Simulation summary

Cu3Cd in Pm-3m, on the lattice of Au3Cd by MS-B86bl → DOS within ~0.2 eV of E_F 0.346 states/eV per atom
ordered Ba₀.₅Sr₀.₅Mg₂ in F4̄3m, #216 by DFT-PBEsol → DOS within ~0.2 eV of E_F 0.898 states/eV per atom
intermetallic TaPt₂ in Cmcm, #63 by optB88-vdW → DOS within ~0.2 eV of E_F 0.421 states/eV per atom
intermetallic BaNi₂Cd in R3̄m, #166, with the lattice vectors of BaRh₂Cd by DFT-PBEsol → DOS within ~0.2 eV of E_F 0.737 states/eV per atom, mean magnitude of the group velocity on the Fermi surface 4.245 10⁵ m/s
intermetallic Re₂CoAl₃ in P4/mmm, #123 by HISS → DOS within ~0.2 eV of E_F 0.558 states/eV per atom, single-crystal elastic constant C11 180.9 GPa, single-crystal elastic constant C12 306.4 GPa, single-crystal elastic constant C13 209.1 GPa, single-crystal elastic constant C33 316.5 GPa, single-crystal elastic constant C44 132.3 GPa
strontium iridium rhodium oxide SrIrRhO₆ in P312, #149 by DFT-r2SCAN → DOS within ~0.2 eV of E_F 0.460 states/eV per atom, spin polarisation in the vicinity of the Fermi level 78.08 %, single-crystal elastic constant C11 147.5 GPa, single-crystal elastic constant C12 197.8 GPa, single-crystal elastic constant C13 62.94 GPa, single-crystal elastic constant C33 97.11 GPa
barium tin zinc antimonide BaSnZnSb₂ in Cmc2₁, #36, pressurized to 2 GPa by DFT-PBEsol → DOS within ~0.2 eV of E_F 0.235 states/eV per atom
Al₂B₃As₃Sb₂ in Imm2, #44, pressurized to 4 GPa by r²SCAN+D4 → DOS within ~0.2 eV of E_F 0.064 states/eV per atom
NiAs-type aluminum arsenide by M06-SX → DOS within ~0.2 eV of E_F 0.118 states/eV per atom
Ca₂N₂F in C2/c, #15, with the lattice vectors of Ba₂N₂F by vdW-DF3-opt2 → DOS within ~0.2 eV of E_F 0.470 states/eV per atom
ZrZnCuIn in F-43m by rSCAN → DOS within ~0.2 eV of E_F 0.347 states/eV per atom, mean magnitude of the group velocity on the Fermi surface 5.000 10⁵ m/s
intermetallic TiNbMo₃ in R3m, #160 by DFT-HSE06 → DOS within ~0.2 eV of E_F 0.521 states/eV per atom
ordered MgHf₀.₅Zr₀.₅Cu₂ in P4/mmm, #123 by DFT-r2SCAN → DOS within ~0.2 eV of E_F 0.425 states/eV per atom
barium iridium germanide BaIrGe in P4/nmm, #129 by DFT (LDA) → DOS within ~0.2 eV of E_F 0.757 states/eV per atom
GaAlNP in R3m, #160 by MN12-L → DOS within ~0.2 eV of E_F 0.051 states/eV per atom
lutetium gold germanide LuAuGe in P6₃mc, #186, [11̄00] axis strained uniaxially by +1% by DFT (LDA) → DOS within ~0.2 eV of E_F 0.204 states/eV per atom
intermetallic LuAl in Pm3̄m, #221 by rSCAN → DOS within ~0.2 eV of E_F 0.378 states/eV per atom, mean magnitude of the group velocity on the Fermi surface 7.099 10⁵ m/s
intermetallic V₂Au in C2/m, #12, ε = -2.4% along [001], all other strain components zero by DFT-r2SCAN → DOS within ~0.2 eV of E_F 0.939 states/eV per atom, energy relative to the unstrained structure 6.421 meV atom⁻¹, uniaxial normal stress (compression negative) -6.010 GPa
palladium gold antimonide PdAuSb₂ in P3̄m1, #164 by vdW-DF2 → DOS within ~0.2 eV of E_F 0.447 states/eV per atom, mean magnitude of the group velocity on the Fermi surface 6.603 10⁵ m/s
intermetallic Zn₂Y in Fd3̄m, #227 by DFT-HSE06 → DOS within ~0.2 eV of E_F 0.428 states/eV per atom
1T-titanium diselenide, sheared by +4.5% between the [11̄00] and [0001] axes by r²SCAN+D3(BJ) → DOS within ~0.2 eV of E_F 0.232 states/eV per atom, mean magnitude of the group velocity on the Fermi surface 3.273 10⁵ m/s, energy relative to the unstrained structure 1.842 meV atom⁻¹, shear stress component 0.557 GPa
intermetallic La₅Ag in P4/mmm, #123 by DFT (LDA) → DOS within ~0.2 eV of E_F 1.535 states/eV per atom
ordered Sn₀.₂₅Si₀.₂₅Ge₀.₅ in R3m, #160, (0001) in-plane biaxial strain of -1.5% by DFT-PBEsol → DOS within ~0.2 eV of E_F 0.073 states/eV per atom, energy relative to the unstrained structure 5.196 meV atom⁻¹, average of the two in-plane principal stresses (tension taken as positive) -2.174 GPa
δ-Pd₂Al₃ by WC → DOS within ~0.2 eV of E_F 0.236 states/eV per atom